- sinoite (Si₂N₂O), substitutional Sn impurity at the Si site (Sn_Si), charge -1, spin 1/2, about C1 symmetry, nucleus: Sn with 1 O at 2.02 Å and 3 N at 2.05 to 2.11 Å, part of the defect and with the most spin: HSE (remark: this charge is never the stable one; the isotropic part lacks core polarization) principal ¹¹⁹Sn hyperfine value (smallest in size) -12831 MHz, principal ¹¹⁹Sn hyperfine value (middle in size) -12894 MHz, principal ¹¹⁹Sn hyperfine value (largest in size) -13422 MHz
- Si₀.₅Ge₀.₅(100)-2×1 with 1 ML of H (one on every dimer atom), F atom (bonded to Si of the surface) of reacted XeF2 (split into Xe (with no bond to the surface), F (on Si) and F (on Ge)), coverage 0.82 per nm²: PBEsol ΔSCF on r2SCAN+rVV10 geometries (remark: its lab check passed, but had no case like this; one random arrangement of the alloy; other products may be lower) core-level F 1s binding energy (from the vacuum level of the adsorbate-free surface, calibrated to one measured line) 690.40 eV
- bare W(110), Si atom (in C3H9Si; bonded to 3 C, and to 3 W of the surface) of the adsorbed product of the step SiMe3(NMe2) → SiMe3* + NMe2*, coverage 0.88 per nm²: RPBE ΔSCF on r2SCAN+rVV10 geometries (remark: not checked against measurements; the product may have lower forms) core-level Si 2p3/2 binding-energy shift (relative to Si bonded to N and 3 C in gaseous SiMe3(NMe2), after adding the adsorbate-free surface's work function) -1.16 eV
- reaction BCl* + H* → HCl* + B* on Ru(0001): RPBE//rev-vdW-DF2 (remark: not checked against measurements) reaction energy (each species adsorbed separately) 1.77 eV
- zincblende AlAs (space group F4̄3m), substitutional Zr impurity at the Al site (Zr_Al), charge +1: HSE on-site force constant of Zr (in any direction) 13.1 eV/Å²
- CH₂NH₂/C49-TiSi₂(021) (Si-terminated, a < c < b): r2SCAN+rVV10//rev-vdW-DF2 (remark: the same calculation in rev-vdW-DF2 missed its lab check) formation energy (against CH4(g), NH3(g) and H2(g)) 0.00 eV
- fluorinated (110)-oriented rutile SnO₂ with a surface fluorine concentration of 9.3 atoms nm⁻², ligand transfer F* + BCl3 → Cl* + BFCl2, which hands Cl to a top Sn atom (originally bonded to 5 O and 1 F), 1.29 nm² cell: rev-vdW-DF2//r2SCAN+rVV10 (remark: r2SCAN+rVV10 missed its lab check on barriers; its electronic state is in doubt; sensitive to the slab's thickness) activation barrier (from the adsorbed state) 0.53 eV, transition-state energy (relative to the separated reactants) 0.22 eV, reverse barrier (from the adsorbed products) 1.26 eV, overall barrier (largest rise from any state to a later one, desorption included) 0.53 eV
- polar o-HfO₂ co-doped on the cation sublattice with Lu (3.12%) and Nb (3.12%), stress-free, one quasi-random Hf30LuNbO64 cell, uniform polarization reversal through the tetragonal structure: GGA-PBEsol (remark: the same calculation in r2SCAN+rVV10 missed its lab check; real films switch at far lower fields) intrinsic coercive field from the path's steepest slope (forward) 17.3 MV/cm, intrinsic coercive field from the path's steepest slope (backward) 17.0 MV/cm
- AlN(0001), with NH2 on three in four of the top Al atoms and NH3 on the rest, etch step *Al + *NH2 + HF(g) + H2O(g) → *Al-F + H2O(g) + NH3(g) (HF turning NH2 into NH3, with H2O as the proton's relay), 1.00 nm² cell: r2SCAN+rVV10 (remark: one edge is a state of the slab's back; the polar slab has an unscreened field) highest occupied level of the slab (before the step, relative to vacuum) -5.24 eV, lowest unoccupied level of the slab (before the step, relative to vacuum) -2.39 eV, highest occupied level of the slab (after the step, with any gaseous product gone, relative to vacuum) -5.42 eV, lowest unoccupied level of the slab (after the step, with any gaseous product gone, relative to vacuum) -2.77 eV
- surface reaction SiI₂CH₃* → CH₃* + SiI₂* on the Si termination of TiSi(210) indexed with b < c < a: optB88-vdW//rev-vdW-DF2 (remark: not checked against measurements; a bond is so stretched that an adsorbate may be little more than its pieces) reaction energy (each species adsorbed separately) 0.64 eV
- amorphous phase of In-Ga-Zn-O with 1:3:6 cation stoichiometry, Zn atom (bonded to 4 O at 1.90 to 2.10 Å), defect-free, quenched sample 2: HSE06 on r2SCAN geometries (remark: such values missed their lab check; a learned potential made the glass) quadrupole coupling C_Q of ⁶⁷Zn 25.6 MHz
- amorphous phase of In-Ga-Zn-O with 4:1:1 cation stoichiometry, Zn atom (bonded to 4 O; 3.37 Å from the defect) at an O vacancy holding two H (charge +2; as one H on metal and a hydroxyl; the missing O was bonded to 2 In, 1 Ga and 1 Zn; nearest metals In at 1.6 Å, Ga at 2.4 Å, In at 2.5 Å, Zn at 2.8 Å and In at 3.7 Å): LAK on r2SCAN geometries (remark: such values missed their lab check; a learned potential made the glass; the sign means little, as η is near 1) quadrupole coupling C_Q of ⁶⁷Zn -24.3 MHz
- reaction CHCHC* + O* → CCHC* + OH* on the Rh(111) surface: harmonic transition-state theory on rev-vdW-DF2 (remark: this method missed its lab check on barriers) log10 of the forward rate constant in s⁻¹ (200 °C, per site at unit coverages) -1.7, log10 of the forward rate constant in s⁻¹ (300 °C, per site at unit coverages) 0.9, log10 of the forward rate constant in s⁻¹ (400 °C, per site at unit coverages) 2.8, log10 of the backward rate constant in s⁻¹ (300 °C, per site at unit coverages) 4.9
- bare Cu(111), C atom (in CO; bonded to O, and to Cu of the surface) of reacted Cr(CO)6 (split into C5CrO5 (on Cu) and CO (on Cu)), coverage 1.14 per nm²: RPBE ΔSCF on r2SCAN+rVV10 geometries (remark: not checked against measurements; other products may be lower) core-level C 1s binding-energy shift (relative to C bonded to O and Cr in gaseous Cr(CO)6, after adding the adsorbate-free surface's work function) -2.64 eV
- Mg3Hg (space group P63/mmc), r2SCAN structure: r2SCAN + Boltzmann transport with a constant mean free path (remark: this method missed its lab check) apparent carrier density from the size of the mean Hall coefficient at 295 K 1.17 ×10²² cm⁻³, Hall mobility at 295 K per nm of mean free path 2.67 cm²/(V s)
- near-interface V_Si in a SiO₂/Si₀.₇₅Ge₀.₂₅(110) stack (Si₀.₇₅Ge₀.₂₅ strained to Si), 4.5 Å into the Si0.75Ge0.25 from interface 2, at a site bonded to 1 Ge + 3 Si: TASK (remark: one site in one model; shallow levels aren't counted; a nearby site is lower; a lower state of another sort isn't counted; a broken-symmetry spin state) stable charge with the Fermi level at the VBM of Si0.75Ge0.25 0.00 e, stable charge with the Fermi level at the CBM of Si0.75Ge0.25 -2 e
- aqueous conversion of [Ce(OH)2(H2O)5]⁺ (capped octahedral, doublet) to [Ce(OH)2(H2O)5]⁺ (capped trigonal prismatic, doublet): ωB97M-V/SMD//B3LYP-D4 with 12 explicit outer waters and a learned potential's vibrations (remark: not checked against measurements; unsure by about 10 kJ/mol) standard Gibbs energy change at 25 °C 2.0 kJ/mol
- single B-for-Si substitution 0.6 Å beneath the terminating Ni layer of δ-Ni₂Si(100), axes b < a < c: r2SCAN+rVV10 on rescaled rev-vdW-DF2 geometries (remark: the same calculation in rev-vdW-DF2 missed its lab check on pure metals; the clean slab may be magnetic) substitution energy (B taken from gaseous BH3 minus 3/2 H2, Si returned to solid Si) 0.52 eV
- HCl(aq) + Y(OH)₂(OYCl₂(H₂O))(H₂O)(aq) → YCl₃(H₂O)(aq) + Y(OH)₃(H₂O)(aq), undissociated molecules at 1 mol/L in pure water, no explicit solvent: ωB97M-V/SMD//B3LYP-D4 (remark: checked against only a few measurements) Gibbs energy of reaction at 25 °C -21.3 kJ/mol, electronic energy of reaction -6.8 kJ/mol
- amorphous InGaZnO4 (cooled at 270 K/ps), Zn atom (neighbours O at 1.83, 1.88 and 1.97 Å; nearest metal Zn at 2.80 Å; 2.24 Å from the defect) at interstitial H (charge +1; as a hydroxyl; nearest metals Zn at 2.2 Å, Ga at 2.4 Å, Zn at 2.6 Å, Zn at 2.7 Å and In at 2.7 Å): HSE06 ΔSCF on r2SCAN geometries (remark: not checked against measurements; a learned potential made the glass; without the cell's charged background, about 0.2 eV higher per unit of positive charge) core-level Zn 2p binding-energy shift (relative to its element's mean in the defect-free film) 1.16 eV
- single N atom on a pristine freestanding h-BN monolayer: rev-vdW-DF2 on r2SCAN+rVV10 geometries (remark: r2SCAN+rVV10 missed the one such barrier measured; bonds of the sheet break open; changing places with one of the sheet's atoms may be far easier; changing places with one of the sheet's atoms is probably far easier; partly strain, at r2SCAN+rVV10's lattice constant) energy relative to the free atom (at the transition state for passing through) 1.76 eV, energy relative to ½ N2 (at the transition state for passing through) 6.88 eV
- amorphous phase of In-Ga-Zn-O with 1:3:2 cation stoichiometry, Ga atom (neighbours O at 1.80, 1.84 and 1.84 Å; nearest metal Ga at 3.01 Å; 1.86 Å from the defect) with the most spin in its sphere at an O vacancy (charge +1; the missing O was bonded to 1 In and 2 Ga; nearest metals Ga at 1.8 Å, Ga at 1.9 Å, In at 2.7 Å, Zn at 3.4 Å and In at 3.5 Å): HSE06 on r2SCAN geometries (remark: a learned potential made the glass; this form is never the stable one in HSE06) net s spin on the atom (in its PAW sphere) 0.045 electrons, net p spin on the atom (in its PAW sphere) 0.076 electrons, net d spin on the atom (in its PAW sphere) 0.013 electrons
- amorphous In-Ga oxide (In:Ga = 1:1), O atom (bonded to 3 In; 3.07 Å from the defect) at an O vacancy holding one H (charge -1; as H on metal; the missing O was bonded to 1 In and 2 Ga; nearest metals In at 1.5 Å, Ga at 1.7 Å, Ga at 2.7 Å, Ga at 3.5 Å and In at 3.7 Å): r²SCAN (remark: such values missed their lab check; a learned potential made the glass; metals trap two of the electrons, and in HSE06 such forms are almost never as stable as charge +1) quadrupole coupling C_Q of ¹⁷O 5.17 MHz, field-gradient asymmetry η 0.70
- an O vacancy near the interface of amorphous SiO2 on amorphous InGaZnO4 (model 2), 0.5 Å into the amorphous InGaZnO4 from interface 2, total charge +2, reaction: H in the O vacancy + H on a nearby anion → the vacancy + H2: HISS (remark: one path at one site in one model; an end point may not be fully relaxed; more than one step, with one saddle converged; not checked against measurements) forward barrier 2.55 eV
- HCl adsorbed at the Si-terminated (011) face of MnP-structured RhSi, with axes b < a < c: rev-vdW-DF2 (remark: this method missed its lab check) adsorption energy (negative if bound) -0.34 eV
- transition state in the aqueous cleavage of the In-N bond of In(OH)F(H2O)-NHIn(OH)2(H2O) (a cluster model of InN) by acid hydrolysis with H3O⁺, 3 further explicit waters, etchant at 1 mol/L, hydrolysis; at this point: In-N breaks and 2 H transfers: B3LYP-D4/C-PCM In-N distance (bond to the leaving group) 3.033 Å, magnitude of the imaginary frequency 144 cm-1
- amorphous TiO₂ surface bearing 4.1 OH groups per nm², reaction O-H* + MoO2Cl2 → O-MoO2Cl* + HCl at a full inhibitor layer of butylphosphonic acid (bound by BuPO3H2 + OH* → PC4H10O3* + H2O; 3.4 per nm²), 1.46 nm² cell: rev-vdW-DF2//r2SCAN+rVV10 (remark: not checked against measurements; a higher saddle may lie on the way; an unconfirmed saddle; one patch of a glass that a learned potential made) transition-state energy (relative to the separated reactants) 2.45 eV, activation barrier (from the adsorbed state) 2.98 eV, shift of the transition-state energy by the inhibitor (inhibited less uninhibited surface, each at its best site) 3.07 eV
- H-terminated Si(001)-(2×1) under −3.0% biaxial strain, neutral P atom on Si's site, 2.22 nm² cell: HSE06-D3(BJ)//r2SCAN+rVV10 (remark: r2SCAN+rVV10 missed its lab check; its electronic state is in doubt) segregation energy from the ninth atomic layer to the sixth atomic layer (negative if favourable) 0.01 eV, segregation energy from the ninth atomic layer to the top atomic layer, with that site's H gone to the gas as ½ H2 (negative if favourable) -0.65 eV
- bare Ir(111), C atom (in C5H5; bonded to H and 2 C, and to Ir of the surface; C-C 1.49 Å, C-surface Ir 2.11 Å) of the adsorbed product of the step RuCp2 → Ru(C5H5)* + C5H5*, coverage 0.98 per nm²: PBEsol ΔSCF on r2SCAN+rVV10 geometries (remark: not checked against measurements; the product may have lower forms) core-level C 1s binding-energy shift (relative to C bonded to H, 2 C and Ru in gaseous RuCp2, after adding the adsorbate-free surface's work function) -0.51 eV
- bond-breaking step that turns adsorbed PF₂ into adsorbed PF plus fluorine adatom on Ni/Si-terminated NiSi(111): optB88-vdW//rev-vdW-DF2 (remark: not checked against measurements) reaction energy (each species adsorbed separately) -1.44 eV
- aqueous CH₆N⁺ ion, singlet; ligand, in any protonation state: methylamine: ωB97M-V/SMD//B3LYP-D4 with no outer waters intrinsic atomic orbital charge on the most negative donor atom -0.46 e, intrinsic atomic orbital charge on the most positive H 0.388 e
- SnO2 (P42/mnm) with Se on 2.08% of the O sites (1.1×10²¹ cm⁻³), periodic array of neutral dopants, at the undoped r2SCAN lattice, site symmetry m, no spin-orbit coupling: HSE06 on r2SCAN geometries (remark: not checked against measurements) calculated band gap of the undoped host 2.828 eV